Q: What does HSE06-D3(BJ)//r2SCAN+rVV10 give for the ligand transfer F* + GaCl3 → Cl* + GaFCl2, which hands Cl to a top Hf atom (originally bonded to 6 F) on (100) HfF4 surface (lateral cell area of 1.52 nm²) (remark: r2SCAN+rVV10 missed its lab check on barriers; a higher saddle may lie on the way)?
A: The activation energy Ea, referenced to the adsorbed state is 0.49 eV, the transition-state energy relative to the separated reactants is -0.77 eV, the reverse barrier from the adsorbed products is 0.12 eV and the maximum energy climb along the path through desorption, from any state to a later one is 1.83 eV.

Q: What does r2SCAN with HSE06 band edges give for interstitial N in rhombohedral LaAlO3 (R-3c) (remark: a lower state may be missing; the guest may have taken a host atom's site; r2SCAN misplaces the host's 4f levels; the host's gap may be too narrow)?
A: The (1-/3-) charge transition level above the VBM is 4.33 eV and the (1-/3-) charge transition level below the CBM is 0.99 eV.